Simulation summary

Compound & Case & Functional & Remark & Ti 2p3/2 core-level shift with respect to the substrate line [eV] \\
\hline
bare C54-TiSi2(001) & surface Ti atom (bonded to 7 Si, and to O of the adsorbate; level with the adsorbate-free surface's top heavy atom; one of 2 alike) beside intact adsorbed Mo(CO)6, coverage 0.64 per nm² & RPBE ΔSCF on r2SCAN+rVV10 geometries & its lab check passed, but had no case like this; the thin slab distorts; the surface is metastable, as it has a lower form; at best metastable, as a reacted form is lower & 0.62 \\
TiN(111) with NH adsorbed at 100% of the lattice positions that the next N atoms would occupy & surface Ti atom (bonded to 3 N, and to 2 F of the adsorbate; 1.0 Å above the adsorbate-free surface's top heavy atom) beside reacted XeF2 (split into Xe (with no bond to the surface) and 2 × F (on Ti)), coverage = 1.08/nm2 & PBEsol ΔSCF on r2SCAN+rVV10 geometries & its lab check passed, but had no case like this; an idealized termination; other products may be lower & 1.30 \\